Computed values

Compound & Symmetry & Functional & CIELAB lightness L* & a* & CIELAB b* & Colour coordinate C* (CIELAB) \\
\hline
Mg$_5$Ni$_6$Ge & Immm & r2SCAN & 75 & 6 & 5 & 8 \\